| Crystal | Space group | Theory | Bulk elastic modulus [GPa] | expt. |
|---|---|---|---|---|
| Gd2Mn2Ni5Cu3 | Cmc21 | r²SCAN | 128 | - |
| rhombohedral CaHf(BO$_{3}$)$_{2}$ | R$\bar{3}$ | r²SCAN | 125 | - |
| Tb3ZrS6 | Pnnm | r²SCAN | 89 | - |
| rhombohedral Pt$_{4}$PbGe$_{6}$P$_{6}$ | R$\bar{3}$ | GGA-PBEsol | 141 | - |
| rhombohedral lithium zirconium nitride (Li$_{2}$Zr$_{3}$N$_{4}$) | R$\bar{3}$m | r²SCAN | 182 | - |
| tetragonal rhenium aluminum germanide (ReAlGe) | P4/nmm | r²SCAN | 206 | - |
| hexagonal LiLu$_{2}$CH$_{3}$ | P6$_{3}$/mmc | r²SCAN | 73 | - |
| TiWO4 | P21/c | r2SCAN+rVV10 | 212 | - |
| tetragonal FeSb$_{2}$C$_{6}$O$_{6}$F$_{12}$ | P4/mnc | r2SCAN+U+rVV10 | 17 | - |
| monoclinic platinum telluride (Pt$_{5}$Te$_{4}$) | P2$_{1}$/c | r²SCAN | 124 | - |
| triclinic cesium cadmium telluride (Cs$_{6}$Cd$_{6}$Te$_{11}$) | P1 | r2SCAN+rVV10 | 16 | - |
| kagome iron monostannide | - | r²SCAN | 95 | - |
| cubic barium strontium gold arsenide (BaSrAuAs) | F$\bar{4}$3m | r2SCAN+rVV10 | 45 | - |
| hexagonal CsSiAsTe | P6$_{3}$mc | r²SCAN | 22 | - |
| monoclinic diarsenic triselenide | P2$_{1}$ | r2SCAN+rVV10 | 19 | As2Se3 (amorphous): bulk modulus 14.038 GPa (298 K, isothermal, ultrasonic interferometry) |
| triclinic lanthanum copper oxide (La$_{2}$Cu$_{2}$O$_{5}$) | P$\bar{1}$ | r2SCAN+U | 145 | - |